DFT results

Crystal & Symmetry & System & Functional & Remark & C$_{Q}$(⁵⁹Co) [MHz] \\
\hline
diamond cubic Si & Fd-3m & C on Si's site next to interstitial Co, charge 0, spin 1/2, about C2v symmetry, nucleus: Co with 9 Si at 2.34 to 2.66 Å, part of the defect and with the most spin & PBEsol on HSE06 geometries & not checked against measurements & -79.5 \\